* CuSO4 (P21/m), at 300 K: r2SCAN+rVV10 phonon frequency at 50% of cumulative κ_lat (grain size 100 nm) 55 cm-1, phonon frequency at 90% of cumulative κ_lat (grain size 100 nm) 200 cm-1
* Sn2O3 (R-3), at 600 K: r2SCAN+rVV10 phonon frequency at 50% of cumulative κ_lat (grain size 100 nm) 59 cm-1, phonon frequency at 90% of cumulative κ_lat (grain size 100 nm) 141 cm-1
* nickel iron tantalum oxide (NiFeTa₄O₁₂) (#65), T/K = 300: r2SCAN+U phonon frequency at 50% of cumulative κ_lat (grain size 100 nm) 93 cm-1, phonon frequency at 90% of cumulative κ_lat (grain size 100 nm) 288 cm-1
* silver scandium hafnium sulfide (AgScHfS₄) (#74), T/K = 600: r2SCAN phonon frequency at 50% of cumulative κ_lat (grain size 100 nm) 41 cm-1, phonon frequency at 90% of cumulative κ_lat (grain size 100 nm) 193 cm-1
* TiCrSbO₆ (#102), T/K = 600: r2SCAN+U phonon frequency at 50% of cumulative κ_lat (grain size 100 nm) 115 cm-1, phonon frequency at 90% of cumulative κ_lat (grain size 100 nm) 318 cm-1
* potassium silver arsenide (K₃Ag₃As₂) (#166), T/K = 300: r2SCAN+rVV10 phonon frequency at 50% of cumulative κ_lat (grain size 100 nm) 38 cm-1, phonon frequency at 90% of cumulative κ_lat (grain size 100 nm) 124 cm-1
* strontium chromium protactinium sulfide (Sr₂CrPaS₆) (#14), T/K = 300: r2SCAN phonon frequency at 50% of cumulative κ_lat (grain size 100 nm) 48 cm-1, phonon frequency at 90% of cumulative κ_lat (grain size 100 nm) 118 cm-1
* γ-Y₂Si₂O₇, T/K = 600: r2SCAN phonon frequency at 50% of cumulative κ_lat (grain size 100 nm) 85 cm-1, phonon frequency at 90% of cumulative κ_lat (grain size 100 nm) 409 cm-1